compound & space group & case & theory & remark & result \\
\hline
TiTaCo3Cu & R3m & - & EAM (force field) & without LO-TO splitting & highest-frequency Γ mode without LO–TO splitting 414 1/cm \\
Zn₅HgS₄Se₂ & P3m1 & - & r2SCAN & - & mean atomic volume 21.6 Å3/atom \\
MgCo₂O₃ & Cmmm & - & PBEsol & - & lowest optical phonon frequency at Γ (imaginary shown as negative) -147.9 1/cm \\
Mg₂Pb₅S₅Se₂ & Cm & under uniaxial strain of -1% in the [010] direction & r2SCAN & - & theoretical bandgap energy 0.81 eV \\